First-principles data

At the PBE+D3(BJ) level, Ga₂SeS (P3m1) (ordered P3m1 structure with 33% unlike-atom pairs) shows a theoretical energy gap of 1.12 eV.

According to DFT (PBE), MoCoAl₄ (R3̄m) has a theoretical energy gap of 0.00 eV.

At the DFT (PBE) level, Hg₅S₃Se₂ (R3m) shows a density of 7.322 g cm⁻³, a mean nearest-neighbour (NN) spacing of 2.618 Å, an a-axis lattice constant of 4.317 Å, a lattice parameter c of 53.01 Å and an avg. NN distance at the Hg site (4 neighbors) of 2.647 Å.

At the DFT (r2SCAN) level, SnGe (P63mc) shows an average volume per atom of 28.7 A^3/atom.

According to PBE+D3(BJ), SnCdO₂ (P4/nmm) (with the lattice vectors of SnMgO₂) has a mean nearest-neighbour (NN) spacing of 2.211 Å and an avg. NN distance at the Cd site (4 neighbors) of 2.203 Å.

According to DFT (PBE), Ti₂TaMoSi₄ (Pmm2) ((001) biaxial strain, ε = -0.75%) has a DOS near EF (about ±0.2 eV) of 0.453 states/eV per atom.

According to DFT (r2SCAN), VCo₂Si₆ (P3̄m1) has a DOS near EF (about ±0.2 eV) of 0.343 states/eV per atom.

At the DFT (r2SCAN) level, cubic Laves phase CaPd₂ shows a lowest optical phonon frequency at Γ (imaginary shown as negative) of 67.51 cm⁻¹.

According to DFT (PBE), BaFeCoAs₂ (I4̄m2) has an average volume per atom of 19.8 A^3/atom.

According to PBE+D3(BJ), AuHg (P6₃/mmc) has a theoretical energy gap of 0.00 eV.

According to DFT (PBE), GaAlAs₂ (Pmn2₁) (with the lattice vectors of GaAlP₂) has a theoretical energy gap of 1.27 eV.

At the HSE06@PBE level, a sheet of As4P3Br3 (-2.4% uniaxial strain along a shortest lattice vector) (remark: doubtful) shows an IP of 5.75 eV.

According to PBE+D3, In2SbBr (P-6m2) has a DOS near EF (about ±0.2 eV) of 0.433 states/eV per atom.

According to HSE06@PBE, a freestanding sheet of GaSe (gallium monoselenide) has a theoretical minimum direct energy gap of 2.889 eV.

According to rev-vdW-DF2, Ge₄SSe₃ (Pm) (uniaxially strained by -0.5% along [010]) (remark: doubtful) has a hole conductivity effective mass (directional harmonic mean) of 0.492 m0.

According to SevenNet-0 (machine-learned potential), Co₄GeSi₃ (P2₁) has an average volume per atom of 11.2 A^3/atom.